First-principles data

| Formula | Symmetry | Case | Method | Remark | γ_surf [J/m2] |
|---|---|---|---|---|---|
| HfPtGe2 | Pmn21 | (100) surface, 7.6 Å film | r²SCAN+rVV10+SOC | doubtful: it includes the strain energy of another functional's geometry | 1.74 |
| GaAlNP(11-20) slab | P3m1, No. 156 | 7.0 Å film | PET-OMat-S (machine-learned potential) | - | 0.39 |
| silver copper sulfide(010) slab | Cmcm, No. 63 | 6.8 Å film | PBE+D3(BJ) | doubtful: it includes the strain energy of another functional's geometry | 0.73 |
| TiAl4 | R-3m | (11-20) surface, 4.4 Å film | EAM (force field) | - | 1.16 |
| NbGeCSi | P3m1 | (11-20) surface, 5.5 Å film | DFT (PBEsol) | - | 1.36 |
| AlB2-type vanadium diboride(11-20) slab | P6/mmm, No. 191 | 4.5 Å film | r2SCAN meta-GGA | doubtful: it includes the strain energy of another functional's geometry | 3.41 |
| CsRb | Pm-3m | (110) surface, 12.2 Å film | DFT (PBE) | - | 0.07 |
| Ga2NP(11-20) slab | R3m, No. 160 | 5.3 Å film | DFT (PBE) | - | 0.65 |
| B2 WMo | Pm-3m | (110) surface, 13.3 Å film | PET-MAD-S 1.6 (machine-learned potential) | - | 3.23 |
| K2PtH4(100) slab | I4/mmm, No. 139 | 11.4 Å film | PET-OMat-S (machine-learned potential) | - | 0.21 |
| NiZnGa4(100) slab | C2/m, No. 12 | 13.3 Å film | PET-OMat-S (machine-learned potential) | - | 0.64 |
| titanium aluminide(10-10) slab | P-3m1, No. 164 | 10.2 Å film | r2SCAN meta-GGA | doubtful: it includes the strain energy of another functional's geometry | 1.61 |
| ordered K0.8Na0.2Cl(001) slab | I4/m, No. 87 | 6.1 Å film | DFT (PBEsol) | - | 0.12 |
| CoAl4(10-11) slab | R-3m, No. 166 | 7.3 Å film | SevenNet-l3i5 (machine-learned potential) | - | 0.95 |
| Mg2Sn2As3(11-20) slab | R3m, No. 160 | 4.0 Å film | DFT (PBEsol) | doubtful: it includes the strain energy of another functional's geometry | 0.52 |
| ZrTi2N2O(110) slab | I4mm, No. 107 | 8.7 Å film | DFT (PBEsol) | - | 1.23 |